We ran r²SCAN+rVV10 on polar orthorhombic (Pca21) HfO2 with Ho on 6.25% of the cation sites and compensating vacancies on 1.56% of the O sites (stress-free, one quasi-random Hf30Ho2O63 cell, single domain, axis 1 the long one and 3 along the polarization as counted from fluorite) (remark: not checked against measurements) and found that its stiffness tensor element c11 is 389 GPa, its stiffness tensor element c22 is 397 GPa, its stiffness tensor element c33 is 392 GPa, its stiffness tensor element c23 is 130 GPa, its stiffness tensor element c13 is 119 GPa and its stiffness tensor element c12 is 154 GPa.
We ran optB86b-vdW on r²SCAN geometries on Na migration by the vacancy mechanism in Ni2Al3 (space group P-3m1) (on Ni's site, paired with a vacancy of Ni, rich limits set by the pure elements or spontaneous vacancies, ignoring other compounds) (remark: the same calculation in r2SCAN missed its lab check; an upper bound; diffusion in real samples may be far faster) and found that its Q with thermal equilibrium vacancies (Ni-rich limit) is 3.29 eV and its Q with thermal equilibrium vacancies (Al-rich limit) is 1.74 eV.
When one Ga atom on suspended single-layer 1T-PtSe2 with a closest-spaced pair of V_Se, one per face (adsorption geometry, 46-atom sheet under periodic boundary conditions) is calculated with r²SCAN+rVV10, the E_HOMO − E_vac (atom side) is -5.37 eV and the lowest unoccupied molecular orbital (LUMO) energy with respect to the vacuum on the atom's side of the sheet is -4.98 eV.
When the reaction Ir(MeCp)(cod)* → Ir(cyclo[CCH2CH2CHCHCH2CH2CH])(MeCp)* + H* on Ir(211) precovered with 7.7 NH per nm² (1.82 nm² cell, cod: 1,5-cyclooctadiene) is calculated with rev-vdW-DF2 (remark: DFT didn't follow the whole path), the carbon-hydrogen distance in the activated complex (bond being broken) is 1.42 angstrom, the magnitude of the TS imaginary frequency with the slab atoms held fixed is 612 cm⁻¹, the transition-state net Bader charge of the adsorbate is -0.40 e and the ΔE_ZPE‡ for the forward reaction is -0.14 eV.
When a Si atom (bonded to 2 H and 2 Cl, and to O of the surface) of intact adsorbed SiH2Cl2 on clean m-ZrO2(-111) (adsorbate coverage of 0.75 per nm²) is calculated with HSE06 ΔSCF on r²SCAN+rVV10 geometries (remark: its lab check passed, but had no case like this; at best metastable, as a reacted form is lower), the BE(Si 2p3/2) relative to E_vac of the surface prior to adsorption (single-line experimental calibration) is 107.04 eV.
We ran HSE06 (relaxed in HSE06) on F occupying the oxygen site in underdense a-InGaZnO4 (ρ = 5.24 g cm⁻³) (on a host O site, original nearest neighbours Zn (1.99 Å), Zn (2.00 Å), In (2.05 Å) and In (2.16 Å)) (remark: a learned potential made the glass; not checked against measurements; one site in one model; one of its charges may have a lower form; the ion has left its site, so it's more like an interstitial near a neutral vacancy; includes a lasting rearrangement of the glass) and found that its charge-state transition level (+/-) under the CBM is -0.47 eV.
We ran RPBE on a Zn monomer on Ni(100) (remark: the same calculation in r2SCAN+rVV10 missed its lab check on barriers) and found that its lowest hopping diffusion barrier is 0.381 eV.
We ran harmonic transition-state theory on optB88-vdW//rev-vdW-DF2 on NiCl2* → NiCl* + Cl* on Si-terminated NiSi2(111) with 15.6 Si/nm² preadsorbed (surface cell area 1.15 nm²) (remark: the same calculation in rev-vdW-DF2 missed its lab check on clean surfaces' barriers; an adsorbed state may be short-lived) and found that its base-10 logarithm of the per-site reverse rate constant in s⁻¹ at 300 °C and unit coverages is 8.8.
When the band of the Si-O stretch of OH bonded to Hf and Si (one mode per cell) at the reacting site after the step O-H* + (O)2Hf(NEtMe)2* → (O)3Hf(NEtMe)* + HNEtMe (earlier: Hf(NEtMe)4 binds at O-H and loses NEtMe as HNEtMe, then the grafted group loses NEtMe as HNEtMe to another O-H) on amorphous SiO2 with 4.1 OH per nm² (1.5 nm² cell) is calculated with PBEsol (remark: one small patch, and a learned potential made the glass; the product may have lower forms), the mean length of the bonds involved in the stretch is 1.665 angstrom.
When the reaction Hf(N(CH3)2)3(NH2)(Cp)* → Hf(HN(CH3)2)(N(CH3)2)2Cp(NH)* on Hf/N-terminated HfN(100) is calculated with rev-vdW-DF2 (remark: a much lower path may exist), the nitrogen-hydrogen distance in the activated complex (bond being broken) is 1.29 angstrom, the transition-state N–H distance for the bond being formed is 1.35 angstrom, the magnitude of the TS imaginary frequency with the slab atoms held fixed is 1299 cm⁻¹, the transition-state net Bader charge of the adsorbate is -0.86 e and the ΔE_ZPE‡ for the forward reaction is -0.17 eV.
When P63mc AlN containing 3.0×10²¹ cm⁻³ of Te_N substitutional defects (6.25% of N sites) (non-SOC calculation, ordered array of neutral impurities, host at its undoped r2SCAN lattice constants) is calculated with r2SCAN (remark: not checked against measurements; the structure may be peculiar to so small a cell), the calculated average energy of the third-lowest majority-channel gap-state band above the VB edge is 2.19 eV, the calculated bottom of the third-lowest majority-spin impurity band in the gap (above the valence band edge) is 1.68 eV, the calculated top of the third-lowest majority-spin impurity band in the gap (above the valence band edge) is 2.43 eV, the filling of the third impurity band from the bottom of the gap, majority spin is 100 %, the share on Te of the third-lowest majority-spin impurity band in the gap is 2.0 % and the share on Te's neighbors of the third-lowest majority-spin impurity band in the gap is 37 %.
When an In atom (bonded to 6 O at 2.07 to 2.33 Å) in amorphous In-Ga-O with In:Ga = 1:5 (pristine, quenched model 4) is calculated with r2SCAN (remark: such values missed their lab check, which had only other elements; a learned potential made the glass; the sign means little, as η is near 1), the QCC C_Q for In-115 is 191 MHz and the asymmetry parameter of the nuclear quadrupole interaction is 0.94.
We ran HSE06 ΔSCF on r²SCAN geometries on an O atom (neighbours Zn at 2.00 Å (which has 4 O), In at 2.12 Å (5 O), In at 2.17 Å (5 O), In at 2.42 Å (6 O); 2.68 Å from the defect) at an O vacancy (charge +2; the missing O was bonded to 2 In and 2 Zn; nearest metals Zn at 2.2 Å, Zn at 2.7 Å, In at 2.8 Å, In at 3.0 Å and Zn at 3.1 Å) in amorphous In-Zn-O with In:Zn = 1:2 (remark: not checked against measurements; a learned potential made the glass; without the cell's charged background, about 0.2 eV higher per unit of positive charge) and found that its O 1s chemical shift in binding energy, referenced to the average of all O sites in the defect-free film is -0.03 eV.
We ran HSE06 on a lanthanum–carbon defect pair (La_Hf–C_O) in monoclinic hafnium dioxide (charge 0, spin 1/2, on the O site with 4 Hf at a mean 2.20 Å, about C1 symmetry, nucleus: La with 6 O at 2.24 to 2.45 Å and 1 C at 2.56 Å, part of the defect, 2.56 Å from the atom with the most spin) and found that its Voronoi atomic spin population ρ is 0.027 electrons, its s contribution to the site's PAW-sphere spin magnetisation is 0.001 electrons, its PAW-sphere p spin population of the atom is 0.006 electrons, its d-projected spin magnetization within the atom's PAW sphere is 0.011 electrons and its f-electron spin density integrated over the atomic PAW sphere is 0.004 electrons.
We ran rev-vdW-DF2 on cyclo[CCHCH(O)CHCH] adsorbed on Pt(111) (remark: this method missed its lab check) and found that its formation energy w.r.t. H2O(g) + CH4(g) + H2(g) is 6.35 eV.
We ran r2SCAN on heavily O-doped 4H-SiC (P6_3mc) with 2.78% substitution on the Si sublattice (1.3×10²¹ cm⁻³) (neutral dopants in a periodic supercell, hexagonal site with 4 C neighbours, lattice fixed at the undoped host's r2SCAN values, site symmetry m, without spin-orbit coupling) (remark: not checked against measurements; another form is close in energy, and other methods may prefer it) and found that its calculated mean energy of the second-lowest minority-spin in-gap impurity band relative to the VBM is 2.44 eV, its calculated bottom of the second-lowest minority-spin impurity band in the gap above the valence band edge is 2.16 eV, its calculated top of the second-lowest minority-spin impurity band in the gap above the valence band edge is 2.78 eV, its electron occupancy of the next-to-lowest minority-spin impurity band in the gap is 0.0 %, its O site projection of the second-lowest impurity band in the minority-spin gap is 10 % and its site-projected weight on the neighbors of O (second in-gap impurity band from the bottom, minority spin) is 47 %.
When OOH on ruthenium(0001) with a Me-amd precoverage of 3.1 per nm² (1.59 nm² cell, Me-amd: N,N'-dimethylacetamidinate) is calculated with RPBE//rev-vdW-DF2 (remark: the same calculation in rev-vdW-DF2 missed its lab check on clean surfaces; an adsorbed state may be short-lived), the formation energy relative to H2O(g) and H2(g) is 3.92 eV.
We ran HSE06 on r²SCAN geometries on interstitial Rh in amorphous In2O3 (charge: +3, configurational average over supercells) (remark: not checked against measurements; a learned potential made the glass; charge or spin leaves the guest in some cells; an electronic state is unsure; a lower path may be missing) and found that its E_m (10 Å, from lowest-energy site) is 3.91 eV.
When NH2 adsorbed on the Al/Ru termination of RuAl(110) is calculated with rev-vdW-DF2 (remark: this method missed its lab check), the formation energy relative to NH3(g) and H2(g) is -0.64 eV.
We ran LAK with a full core hole on r²SCAN geometries on an O atom (neighbours Ga at 1.82 Å (which has 4 O), Zn at 2.05 Å (4 O), Zn at 2.12 Å (5 O), In at 2.18 Å (5 O); 2.57 Å from the defect) at an O vacancy (charge 0; the missing O was bonded to 2 In and 1 Ga; nearest metals In at 1.7 Å, In at 1.8 Å, Ga at 2.4 Å, In at 3.0 Å and Ga at 3.4 Å) in amorphous indium gallium zinc oxide with an atomic ratio of In:Ga:Zn = 3:2:1 (remark: such values missed their lab check; a learned potential made the glass) and found that its ΔE_onset (O K-edge XAS, relative to the same atom without the defect) is -0.34 eV and its O K-edge XAS centroid shift vs. the same atom in the defect-free structure is -0.17 eV.
When zinc blende Zn0.67Mg0.33O with Ge on 4.17% of the cation sites and compensating vacancies on 4.17% of the cation sites (stress-free, one quasi-random Zn28Mg16Ge2O48 cell) is calculated with r²SCAN+rVV10, the mean Zn charge state from Bader partitioning, positive for electron loss is 1.27 e, the mean Mg charge state from Bader partitioning, positive for electron loss is 1.73 e, the mean Ge charge state from Bader partitioning, positive for electron loss is 2.42 e and the mean O charge state from Bader partitioning, positive for electron loss is -1.42 e.
When Hg on Ga's site in wurtzite GaN (space group P63mc) (charge +1, spin 1, about Cs symmetry, nucleus: Ga with 4 N at 1.93 to 1.94 Å, 1.94 Å from the atom with the most spin, mean of 2 alike) is calculated with HSE06, the ⁶⁹Ga nuclear quadrupole coupling eQV_zz/h is 11.8 MHz, the nuclear quadrupole coupling asymmetry η is 0.41, the Voronoi atomic spin population ρ is -0.005 electrons, the s contribution to the site's PAW-sphere spin magnetisation is -0.005 electrons, the PAW-sphere p spin population of the atom is -0.008 electrons and the d-projected spin magnetization within the atom's PAW sphere is 0.008 electrons.
When the surface reaction TaI5* → TaI4* + I* on silicon-terminated TaSi2(10-12) precovered with 3.9 N(CH3)2/nm² (surface cell area 1.53 nm²) is calculated with RPBE//rev-vdW-DF2 (remark: the surface itself rearranges), the transition-state energy relative to the gas-phase reactant is 1.57 eV.
When the aqueous cleavage of the Ti-O bond of Ti(OSiH3)2(OH)-OSiH3 (a cluster model of a silicate of Ti) by acid hydrolysis with H3O⁺ (1 M etchant, +3 explicit H2O, hydrolytic cleavage) is calculated with LC-ωPBE-D3(BJ)/SMD//B3LYP-D4 (remark: this method missed its lab check; includes the metal's uptake of water; the metal may hold too few waters; forms with a further bridge, which can be much lower, were left out), the ΔG of the reactant complex vs. separated reactants (25 °C) is 2.4 kJ mol⁻¹, the Gibbs energy of activation Δ‡G from separated reactants (titanium–oxygen bond cleavage, T = 25 °C) is 53.9 kJ mol⁻¹ and the product-complex free energy at 25 °C, referenced to the free reactants is 33.4 kJ mol⁻¹.
When an N dangling bond with three Ga back bonds close to the interface of HfO2 on (0001) GaN (1.1 Å into the GaN from interface 2, the N face, (000-1), of GaN against HfO2, total charge +1, reaction: N-H + H on an anion → bare N + H2) is calculated with HSE06 (remark: one path at one site in one model; the bonds that change differ from those named; may include a change elsewhere in the stack; not checked against measurements), the energy of the reaction's starting state measured from an isolated uncharged dangling bond, H2 in vacuum and a hole at the GaN valence-band top is -4.54 eV.
We ran transition-state theory on r²SCAN+rVV10 on the reaction N-H* + HfCl4 → N-HfCl3* + HCl (first ligand exchange) on β-Si3N4(0001) with 6.0 NH2 and 6.0 NH per nm² (1.50 nm² cell) (remark: this method missed its lab check on barriers; a higher saddle may lie on the way; a lower path may exist; the products lie above the transition state) and found that its log k (base 10, s⁻¹) referenced to the adsorbed state, T = 100 °C is 2.3, its log k (base 10, s⁻¹) referenced to the adsorbed state, T = 200 °C is 4.5, its log k (base 10, s⁻¹) referenced to the adsorbed state, T = 300 °C is 6.0 and its log k (base 10, s⁻¹) referenced to the adsorbed state, T = 400 °C is 7.1.
We ran a collision-limit estimate on CCSD(T)//PBE0-D3(BJ) with Lindemann falloff on the gas-phase reaction PtCl2 → PtCl + Cl (remark: not checked against measurements; the program warned about an electronic state; spin-orbit coupling is treated only roughly) and found that its log10(k_max / s⁻¹) at 300 °C in 100 Pa N2, with k_max an upper bound on the rate constant is -19.0.
We ran r²SCAN on r²SCAN+rVV10 geometries on a Cl atom (bonded to 2 F, and to O of the surface) of intact adsorbed ClF3 on hydroxylated wurtzite ZnO(0001), with 5.6 bridging OH per nm² (coverage 0.92 per nm²) (remark: the slab has an unscreened polarization field; partly dissociated, with a bond stretched by over 18%; at best metastable, as a reacted form is lower; a bond of the surface opens) and found that its Bader effective charge of chlorine in the ground state is 1.11 e.
We ran PBEsol on polar Pca2₁ Hf0.5Zr0.5O2 with cation-site La and anion-site F fractions of 12.5% and 6.25% respectively (fully relaxed (zero stress), one Hf14Zr14La4O60F4 SQS realization, single ferroelectric domain, Voigt axes 1 ∥ long lattice vector and 3 ∥ P counted from fluorite) (remark: not checked against measurements) and found that its piezoelectric modulus d33 is -2.0 pm/V, its piezoelectric modulus d31 is -3.8 pm/V, its piezoelectric modulus d32 is -1.1 pm/V, its piezoelectric modulus d15 is -2.7 pm/V, its piezoelectric modulus d24 is 8.8 pm/V and its d33,f (clamped film, along c) is -3.62 pm/V.
We ran harmonic transition-state theory on RPBE//rev-vdW-DF2 on the CH2OH* → CHOH* + H* step on ZrSi2(021) with Si termination and axes c < a < b and found that its log10(k_1/s⁻¹), forward step, T = 200 °C is -0.1, its log10(k_1/s⁻¹), forward step, T = 300 °C is 2.1, its log10(k_1/s⁻¹), forward step, T = 400 °C is 3.7 and its base-10 logarithm of the per-site reverse rate constant in s⁻¹ at 300 °C and unit coverages is 5.8.
We ran PBE0-D3(BJ)/SMD//B3LYP-D4 on water-induced V–O bond scission in aqueous VO(OH)2-OVO(OH)2 (a molecular model of V2O5) (+3 explicit H2O, pure H2O, hydrolysis) (remark: this method missed its lab check; the metal has fewer neighbors than in many solids, so may react far more easily than its film; the metal may hold too few waters; ωB97M-V's barriers on metals are below measured ones; forms with a further bridge, which can be much lower, were left out) and found that its Gibbs free energy barrier at 25 °C (largest rise from the reactants or any preceding minimum) is 56.1 kJ mol⁻¹ and its common logarithm of the transition-state theory (TST) rate per bond per second in pure water at 25 °C is 3.0.
We ran r2SCAN on a scandium–fluorine defect pair (Sc_Si–F_C) in 4H-carborundum (space group P63mc) (polytype 4H, defect charge +2, positions: C (4-fold Si coordination, 1.88-1.90 Å) and Si (4-fold C coordination, 1.88-1.89 Å)) and found that its avg. Bader charge (2 C sites, 3.7 Å from defect center) is -2.73 e.